amorphous SiO2 surface bearing 4.1 OH groups per nm², tetrakis(dimethylamido)hafnium adsorbed on a full inhibitor layer of benzotriazole (bound by benzotriazole + OH* → C6H4N3* + H2O; 2.1 per nm²), less one molecule per cell,, 1.45 nm² surface unit cell by transition-state theory on ωB97M-V//r²SCAN+rVV10 (remark: not checked against measurements; one patch of a glass that a learned potential made; the reference layer relaxed to a lower form; the slab has a lower form; with estimated vibrations) => Arrhenius activation energy for molecular desorption (250 °C) 1.03 eV, common logarithm of k_des in s⁻¹ for the molecularly adsorbed species leaving intact at 150 °C 8.5, common logarithm of k_des in s⁻¹ for the molecularly adsorbed species leaving intact at 250 °C 10.9, common logarithm of k_des in s⁻¹ for the molecularly adsorbed species leaving intact at 350 °C 12.5
bare amorphous HfO2, HfCl4 adsorbed on a full inhibitor layer of (dimethylamino)trimethylsilane (bound by SiMe3(NMe2) → SiC3H9* + C2H6N*; 0.8 per nm²), 1.19 nm² cell by transition-state theory on optB88-vdW//r²SCAN+rVV10 (remark: not checked against measurements; one patch of a glass that a learned potential made; with estimated vibrations) => Arrhenius activation energy for molecular desorption (250 °C) 2.79 eV, common logarithm of k_des in s⁻¹ for the molecularly adsorbed species leaving intact at 150 °C -16.2, common logarithm of k_des in s⁻¹ for the molecularly adsorbed species leaving intact at 250 °C -9.8, common logarithm of k_des in s⁻¹ for the molecularly adsorbed species leaving intact at 350 °C -5.5